Calculated properties

Crystal  Space group  Theory  Remark  Difference between the minimum direct gap and the fundamental gap in PBE-1/2 [eV]
DyLuS3  R3  PBE-1/2  4f levels left out  0.31